Calculated properties

amorphous phase of In-Ga-Zn-O with 3:2:1 cation stoichiometry, O atom (bonded to 2 Ga and 1 Zn; 3.37 Å from the defect) at an O vacancy holding one H (charge +1; as H on metal; the missing O was bonded to 2 In and 2 Ga; nearest metals In at 2.0 Å, Ga at 2.3 Å, In at 2.3 Å, Ga at 2.4 Å and In at 2.9 Å) by r²SCAN (remark: such values missed their lab check; a learned potential made the glass; the sign means little, as η is near 1) -> nuclear quadrupole coupling constant C_Q of ¹⁷O 4.10 MHz, EFG asymmetry parameter η 0.94
hexafluoroacetylacetone (enol) adsorbed on bare NiAl(110), non-dissociative adsorption, θ = 1.08 nm⁻² by r2SCAN+rVV10 -> net QTAIM charge of the adsorbate -1.69 e, ΔΦ_ads 0.19 eV
hydroxylated MgO(111), with 13.1 bridging OH per nm², band of the symmetric Hf-Cl stretch of Cl bonded to Hf (mixed with the motion of the slab's own bonds; one mode per cell) at the reacting site after the step O-H* + HfCl4 → O-HfCl3* + HCl, 0.9 nm² cell by r2SCAN+rVV10 (remark: such values missed their lab check in r2SCAN+rVV10; the product may have lower forms; less sure, as it couples to atoms that were held) -> harm. freq. 320 1/cm, harmonic wavenumber ν̃ of the deuterated analogue (D instead of H) 319 1/cm
single Mn atom on free-standing monolayer 1H-WS2 with a V_WS3 vacancy complex (one W and three neighbouring S, cut from the upper face) by HSE06+rVV10 on r2SCAN+rVV10 geometries (remark: the same calculation in r2SCAN+rVV10 missed its lab check) -> depth of the deepest binding site below the free-atom energy (positive if bound) 3.80 eV, energy at the most stable site relative to an adatom on the pristine sheet -3.47 eV
unmodified copper (100), ordered monolayer of the phosphonic acid C4H11O3P (R-PO(OH)2 → RPO3* + H2, R = butyl) by r2SCAN+rVV10 on rev-vdW-DF2 geometries (remark: this kind of calculation missed its lab check) -> most favourable monolayer density in terms of energy per molecule (of 3.94, 4.51 and 5.26) 3.94 molecules/nm²
two-atom system of uncharged Cu and Hg in free space, lowest electronic state found, head-on collision, vs. center-of-mass energy by scalar-relativistic PBE0 (remark: not checked against measurements) -> internuclear separation at closest approach for E = 1 eV 2.044 Å, internuclear separation at closest approach for E = 3 eV 1.880 Å, internuclear separation at closest approach for E = 10 eV 1.650 Å, internuclear separation at closest approach for E = 30 eV 1.413 Å, internuclear separation at closest approach for E = 100 eV 1.142 Å, internuclear separation at closest approach for E = 300 eV 0.897 Å
amorphous phase of In-Ga-Zn-O with 1:3:2 cation stoichiometry, Ga atom (neighbours O at 1.80, 1.84, 1.86 and 1.87 Å; nearest metal Zn at 2.92 Å; 2.35 Å from the defect) at interstitial H (charge +1; as a hydroxyl; nearest metals Ga at 2.3 Å, Zn at 2.7 Å, In at 2.7 Å, Ga at 2.9 Å and In at 2.9 Å) by r2SCAN ΔSCF (remark: not checked against measurements; a learned potential made the glass; without the cell's charged background, about 0.2 eV higher per unit of positive charge) -> Ga 2p core-level shift (CLS) from the mean Ga binding energy in the pristine film 0.40 eV
electron-impact cracking of Pb(OH)4 gas to Pb(OH)3⁺ + OH + 2e⁻ by B2GP-PLYP-D3(BJ)//ωB97X-D3(BJ) (remark: not checked against measurements) -> thermochemical threshold at 0 K 11.13 eV
dried amorphous SiO2, with strained, exposed Si and 1.4 free OH per nm², C atom (bonded to 3 H and C) of intact adsorbed butanal, coverage 0.69 per nm² by HSE06 ΔSCF on r2SCAN+rVV10 geometries (remark: its lab check passed, but had no case like this; one small patch, and a learned potential made the glass; the surface is metastable, as it has a lower form; at best metastable, as a reacted form is lower) -> C 1s core ionization energy (relative to the vacuum level of the surface with no adsorbate, calibrated using one experimental peak) 291.17 eV
the reaction Ti(Cp)* → Ti* + (Cp)* on Si-terminated TiSi(210) (axes b < c < a) by r2SCAN+rVV10//rev-vdW-DF2 (remark: this method puts whole depositions too far uphill) -> reaction energy at infinite separation of the adsorbed species 1.70 eV
Sc_Al at the 180° domain wall parallel to (10-10) in hexagonal wurtzite AlN, IDB*-type zigzag wall, +2% biaxial c-plane strain, defect charge 0, wall area per defect 93 Å², migration under a flat-wall constraint by r2SCAN+rVV10 (remark: not checked against measurements) -> energy barrier for the DW to step through the point defect, easy direction of motion 2.429 eV, energy barrier for the domain wall to step through the defect in the harder direction 2.592 eV, highest overall energy barrier for domain-wall motion past the defect in the easier direction 2.658 eV, overall migration barrier of the domain wall past the defect in the harder direction 2.670 eV, pristine-wall migration barrier for the same area of wall 2.525 eV
gas-phase reaction HfCpCl3 + SiH3NHSiH3 → Hf(N(SiH3)2)CpCl2 + HCl, second reactant: a molecular model of an imide bridge; surface modeled: silicon nitride by PBE0-D3(BJ)//ωB97X-D3(BJ) (remark: not checked against measurements; the saddle lies below the separated products) -> enthalpic barrier at 298 K from infinitely separated reactants along the singlet reaction path 61.2 kJ mol⁻¹